First-principles data

crystal  symmetry  system  method  remark  result
polar orthorhombic HfO2 (space group 29) with cation-site Gd at 12.5% and compensating O vacancies on 3.12% of the O sublattice  -  (111) film at -2% biaxial strain, one quasi-random Hf28Gd4O62 cell, single domain, axis 1 the long one and 3 along the polarization as counted from fluorite  DFT (LDA)  not checked against measurements  elastic tensor component C11 402 GPa; elastic tensor component C22 404 GPa; elastic tensor component C33 401 GPa; elastic tensor component C23 152 GPa; elastic tensor component C13 154 GPa; elastic tensor component C12 178 GPa
Si–N bond cleavage in Si(CH2SiH3)(OH)2-NHSiH3 (a cluster model of SiCN) by HF in aqueous solution  -  3 further explicit waters, etchant at 1 mol/L, associative path  ωB97M-V/C-PCM//B3LYP-D4  this method missed its lab check; the change with temperature is unreliable; ωB97M-V's Si-N barriers are far below those from measured etch rates  decadic logarithm of the Eyring–Polanyi rate per bond in s⁻¹ at 80 °C with etchant at 1 mol dm⁻³ 2.5
Ru(C6H6)(chd) adsorbed on Ru(0001) precovered with 2.5 CN per nm²  -  1.59 nm² cell, chd: 1,3-cyclohexadiene  RPBE//rev-vdW-DF2  the same calculation in rev-vdW-DF2 missed its lab check on clean surfaces  adsorption energy (negative values indicate binding) 0.04 eV; change in adsorption energy relative to the clean surface (positive = weaker binding) -0.16 eV
gadolinium-doped wurtzite GaN (8.33% of cation sites)  -  (0001) film at +3% biaxial strain, one quasi-random Ga44Gd4N48 cell, uniform polarization reversal through the layered hexagonal structure  r2SCAN+rVV10  this method missed its lab check; real films switch at far lower fields  homogeneous-switching coercive field from the path's steepest slope, forward 31.3 MV/cm; intrinsic coercive field for backward switching, from the steepest slope of the energy path 31.3 MV/cm
(0001) surface of GaN with three quarters of the outermost gallium atoms bonded to NH2 and the remainder to NH3  -  band of the torsion of NH2 bonded to Ga (the 3rd highest in wavenumber of 4 such; 3 modes per cell), 1.0 nm² cell  DFT-PBEsol  not checked against measurements; the slab has an unscreened polarization field; rough, from few k-points  infrared intensity per cell, sum of the two in-plane polarizations 590 km/mol
5-atom Ag cluster on TiN(111) terminated by a complete F layer at the positions of the next N layer  -  unreacted with the surface  DFT-PBEsol  the same calculation in r2SCAN+rVV10 missed its lab check; a larger cell may hold a lower, longer shape; the program warned about an electronic state; an idealized termination  energy of the heaped or upright form less the flat-lying form -0.03 eV
polar orthorhombic ZrO2 (space group 29) with cation-site Zn at 3.12% and compensating O vacancies on 1.56% of the O sublattice  -  (111) film at 0% biaxial strain, one quasi-random Zr31ZnO63 cell  r2SCAN+rVV10  -  volume per cation 33.96 Å^3; mean displacement of the anions along the polar axis from the cubic fluorite positions 0.271 Å; mean in-plane stress (tensile positive) 0.4 GPa
orthorhombic titanium monoboride (TiB)  No. 62  r2SCAN structure, axes b < c < a  LAK  -  ⟨vF⟩ 4.49 ×10⁵ m/s
monoclinic Al8Mo3  No. 12  stoichiometric crystal, cell with β = 101°  r2SCAN + transition-state theory with r2SCAN vibrations  this method missed its lab check on diffusion in compounds; a lower path may exist  activation energy for net-transport (non-tracer) diffusion of whole formula units along the c axis at 300 °C 5.28 eV; log10 Dc of whole formula units (Dc in cm²/s, net transport along c, not tracer) at 100 °C -71.3; log10 Dc of whole formula units (Dc in cm²/s, net transport along c, not tracer) at 300 °C -46.4; log10 Dc of whole formula units (Dc in cm²/s, net transport along c, not tracer) at 400 °C -39.5; D0 for net transport of whole formula units (not tracer), ∥ c 1 cm²/s; pressure-derived activation volume Va of the formula-unit mass-transport diffusivity (non-tracer), along [001] 1.48 atomic volumes
HfO2 with tantalum on 12.5% of its cation sites and charge-compensating vacancies on 3.12% of its cation sites, in the polar orthorhombic Pca2_1 phase  -  stress-free, one quasi-random Hf27Ta4O64 cell, uniform polarization reversal with the polar and spacer layers swapping roles  DFT-r2SCAN  not checked against measurements  transition-state energy for polarization switching, relative to the initial polar state 36.2 meV per formula unit; end-point energy difference of the switching path (final minus initial) at fixed dopant arrangement -10.4 meV per formula unit; c-axis spontaneous polarization, half the polarization change on switching 52.2 μC cm⁻²
SiHOCH3* → CH3O* + SiH* on Si-terminated TaSi2(10-12)  -  -  rev-vdW-DF2  not checked against measurements; the surface itself rearranges  reaction energy for separately adsorbed reactants and products -0.33 eV
beta-Si3N4  P63/m  C on Si's site next to O on N's site, charge -2, spin 1/2, on the N site with 3 Si at a mean 1.74 Å, about C1 symmetry, nucleus: Si with 4 N at 1.71 to 1.74 Å, 2.51 Å from the atom with the most spin  DFT-HSE06  the isotropic part lacks core polarization  ²⁹Si principal hyperfine coupling constant (smallest in magnitude) -59.3 MHz; ²⁹Si principal hyperfine coupling constant (intermediate in magnitude) -59.4 MHz; ²⁹Si HF tensor principal value Aii (largest in magnitude) -70.7 MHz